Simulation summary

DFT (PBE) gives Al5GaN6 (R3) a minimum optical phonon frequency ω_min at the Γ point (imaginary modes negative) of 199.0 cm⁻¹, an orientationally averaged electronic relative permittivity ε_r,∞ of 4.738, a static refractive index n(0) averaged over directions of 2.177 and a birefringence Δn (n_e − n_o) of 0.047.
DFT (PBEsol) gives rock-salt AsIn (Fm-3m) (biaxially strained by +0.8% in the (111) plane) a minimum optical phonon frequency ω_min at the Γ point (imaginary modes negative) of 117.8 cm⁻¹.
DFT (PBE) gives CsHfF3 (Pm-3m) (remark: doubtful) a minimum optical phonon frequency ω_min at the Γ point (imaginary modes negative) of 74.01 cm⁻¹.
PET-OMat-S (machine-learned potential) gives AsCdPZn2 (P4mm) a minimum optical phonon frequency ω_min at the Γ point (imaginary modes negative) of -26.74 cm⁻¹.
PET-OMat-S (machine-learned potential) gives Al4AsP3 (Amm2) (biaxially strained by -1.2% in the (001) plane) a minimum optical phonon frequency ω_min at the Γ point (imaginary modes negative) of 76.32 cm⁻¹.
PET-OMat-S (machine-learned potential) predicts that NaAgH2S2 (Pccm) has a minimum optical phonon frequency ω_min at the Γ point (imaginary modes negative) of -26.27 cm⁻¹.
DFT (PBEsol) predicts that β-Ge3N4 (P63/m) (started as P63/m) has a minimum optical phonon frequency ω_min at the Γ point (imaginary modes negative) of 105.5 cm⁻¹ and an orientationally averaged electronic relative permittivity ε_r,∞ of 5.122.
DFT (PBEsol) predicts that Al2GaInN4 (I-4) (external pressure of 10 GPa) has a minimum optical phonon frequency ω_min at the Γ point (imaginary modes negative) of 175.1 cm⁻¹ and an orientationally averaged electronic relative permittivity ε_r,∞ of 5.500.